First-principles data

When monoclinic tin(II) oxysulfate [C2/m] is calculated with r²SCAN, the total magnetic moment per atom is 0.00 μB per atom.
We ran HSE06 on CsMgAlF6 [Imma] and found that its total magnetic moment per atom is 0.00 μB per atom.
When monoclinic YCr₂Se₄ [C2/m] is calculated with HSE06, the total magnetic moment per atom is 1.00 μB per atom.
We ran r²SCAN on Cu3Au-type PaIr₃ and found that its total magnetic moment per atom is 0.00 μB per atom.
We ran r²SCAN on tetragonal magnesium indium selenide [P-42m] and found that its total magnetic moment per atom is 0.00 μB per atom.
When LiCa2ScO4 [I4/mmm] is calculated with r²SCAN, the total magnetic moment per atom is 0.00 μB per atom.
We ran GGA-PBEsol on tetragonal SrPd₂In₂ [P4/nmm] and found that its total magnetic moment per atom is 0.00 μB per atom.
We ran r2SCAN+rVV10 on orthorhombic Ca₂Ag [Pnma] and found that its total magnetic moment per atom is 0.00 μB per atom.